MVS predicts that MgGeN₂O₈ [C2/m, monoclinic] has a mh* (harmonic average over directions) of 1.873 m_0. mBEEF predicts that Rb2TeO4 [I4/mmm] has a mh* (harmonic average over directions) of 2.635 m_0. DFT (LDA) predicts that Hf₃S₅Te [P31m, trigonal] has a mh* (harmonic average over directions) of 0.364 m_0. TASK predicts that aluminium vanadate (AlVO₄) [P2/c, monoclinic] (remark: doubtful) has a mh* (harmonic average over directions) of 1.089 m_0. DFT-r2SCAN gives NaCu₃Se₂ [P3̄m1, trigonal] a mh* (harmonic average over directions) of 0.555 m_0. DFT (LDA) predicts that Pb₂GaNbO₆ [I4/m, tetragonal] (remark: doubtful) has a mh* (harmonic average over directions) of 0.468 m_0. OFR2 gives Sr₄Se₃S [Pm3̄m, cubic] a mh* (harmonic average over directions) of 0.469 m_0 and a mixing enthalpy with respect to Fm3̄m SrS and Fm3̄m SrSe of 9.898 meV/atom. DFT-PBEsol gives Sr₃OS₂ [P3̄m1, trigonal] a mh* (harmonic average over directions) of 0.566 m_0, a Voigt–Reuss–Hill shear modulus of 34.63 GPa, a VRH Young's modulus of 87.42 GPa, an elastic modulus C11 of 97.91 GPa and an elastic modulus C12 of 44.97 GPa. BEEF-vdW predicts that AsS₅F [P1, triclinic] (remark: doubtful: it relaxed to a cell whose proportions differ from the given one's by over 8%) has a mh* (harmonic average over directions) of 0.681 m_0. vdW-DF2 predicts that Be3Zn2Se5 [R3m] has a mh* (harmonic average over directions) of 0.398 m_0. DFT-r2SCAN predicts that La₃Au₃Bi₂SbH₃ [R3, rhombohedral] has a mh* (harmonic average over directions) of 0.138 m_0. DFT-r2SCAN gives BaCaZnBi₂ [Cmc2₁, orthorhombic] a mh* (harmonic average over directions) of 0.197 m_0. DFT-PBEsol gives Zn3Cd2In2S8 [F222] a mh* (harmonic average over directions) of 0.458 m_0, a Voigt–Reuss–Hill shear modulus of 22.22 GPa, a VRH Young's modulus of 58.43 GPa, a largest normal-mode wavenumber at the simulation cell's Brillouin-zone center of 326.8 cm⁻¹, a mixing enthalpy with respect to I4̄m2 Zn₅In₂S₈ and I4̄m2 Cd₅In₂S₈ of 6.264 meV/atom and a Poisson's ratio (Voigt–Reuss–Hill average) of 0.315. r2SCAN+SOC gives FrGe2F5 [I4/mmm] a mh* (harmonic average over directions) of 0.605 m_0. DFT-r2SCAN gives BaCaPI [R3m, rhombohedral] (remark: doubtful) a mh* (harmonic average over directions) of 0.965 m_0. optB88-vdW gives RbCa₂TaO₅ [Immm, orthorhombic] (remark: doubtful) a mh* (harmonic average over directions) of 2.005 m_0. r2SCAN+D4 gives Al₇GaC₂O₈ [Cm, monoclinic] (remark: doubtful) a mh* (harmonic average over directions) of 5.926 m_0. DFT-PBEsol predicts that Sr₆Al₄AsP₇ [P1, triclinic] has a mh* (harmonic average over directions) of 0.358 m_0, a Voigt–Reuss–Hill shear modulus of 31.56 GPa, a VRH Young's modulus of 79.34 GPa, a largest normal-mode wavenumber at the simulation cell's Brillouin-zone center of 406.9 cm⁻¹, a mixing enthalpy with respect to C2/c Sr₃Al₂P₄ and C2/c Sr₃Al₂As₄ of -3.061 meV/atom and a Poisson's ratio (Voigt–Reuss–Hill average) of 0.257. DFT-PBEsol predicts that CsKRb₂Mg₄Sb₄ [I4mm, tetragonal] has a mh* (harmonic average over directions) of 0.494 m_0, a Voigt–Reuss–Hill shear modulus of 13.35 GPa, a VRH Young's modulus of 33.15 GPa, a largest normal-mode wavenumber at the simulation cell's Brillouin-zone center of 261.4 cm⁻¹, a mixing enthalpy with respect to P4mm CsRbMg₂Sb₂ and P4mm KRbMg₂Sb₂ of 1.239 meV/atom and a Poisson's ratio (Voigt–Reuss–Hill average) of 0.242. N12 gives MgIn₂SnN₄ [I4̄2m, tetragonal] a mh* (harmonic average over directions) of 0.172 m_0. DFT-r2SCAN gives AuBO₂ [Cc, monoclinic] (remark: doubtful: two programs disagree under PBEsol) a mh* (harmonic average over directions) of 0.615 m_0. DFT (LDA) gives CdPbSe₂ [Pmc2₁, orthorhombic] a mh* (harmonic average over directions) of 0.520 m_0. DFT-PBEsol gives MgZn₃Ge₄As₈ [P1, triclinic] (remark: doubtful: the gap is so narrow that the bands may be inverted) a mh* (harmonic average over directions) of 0.061 m_0. vdW-DF-cx predicts that NaLiCdSnTe4 [I-4] has a mh* (harmonic average over directions) of 0.416 m_0, a Voigt–Reuss–Hill shear modulus of 5.37 GPa, a VRH Young's modulus of 14.96 GPa, an elastic modulus C11 of 36.56 GPa, an elastic modulus C12 of 23.62 GPa and an elastic modulus C13 of 22.25 GPa. DFT-r2SCAN predicts that CsRbNaIrCl₆ [F4̄3m, cubic] has a mh* (harmonic average over directions) of 2.582 m_0 and a largest normal-mode wavenumber at the simulation cell's Brillouin-zone center of 333.6 cm⁻¹. DFT-PBEsol gives Cs₂TeBr₄I₂ [I4/mmm, tetragonal] a mh* (harmonic average over directions) of 1.088 m_0, a Voigt–Reuss–Hill shear modulus of 5.95 GPa, a VRH Young's modulus of 15.19 GPa, a Poisson's ratio (Voigt–Reuss–Hill average) of 0.277 and a longitudinal wave speed cL in a polycrystal of 2.040 km s⁻¹. MGGAC predicts that Pt₄I₅Br₃ [P1, triclinic] (remark: doubtful) has a mh* (harmonic average over directions) of 2.591 m_0. WC gives NaRa2O6I [Fm-3m] (remark: doubtful) a mh* (harmonic average over directions) of 2.365 m_0. r2SCAN+SOC gives InAl₃BiAs₃ [Pm, monoclinic] a mh* (harmonic average over directions) of 0.134 m_0. DFT (LDA) predicts that Cs3Li3As2 [R-3m] (remark: doubtful) has a mh* (harmonic average over directions) of 2.047 m_0. DFT-PBEsol predicts that IrPO₄ [I4₁md, tetragonal] has a mh* (harmonic average over directions) of 1.838 m_0 and a largest normal-mode wavenumber at the simulation cell's Brillouin-zone center of 925.5 cm⁻¹. MS2 predicts that Co₂Ir₂Sb₄TeSe₃ [P1, triclinic] (remark: doubtful) has a mh* (harmonic average over directions) of 0.289 m_0.